First-principles data

We ran r2SCAN+rVV10 on RbAlThS₄ (P2₁/m, #11) and found that its energy separation between the two highest valence bands is 0.38 eV.
When Hg₃As₂Br₂ (P1̄, #2) is calculated with r2SCAN+rVV10, the energy separation between the two highest valence bands is 1.30 eV.